With r²SCAN, we obtain for cubic TbCu4Hg (F-43m) a product of λ and the phonons' mean square energy in r2SCAN of 76 meV² and a logarithmic mean energy of the phonons that couple in r2SCAN of 13.0 meV.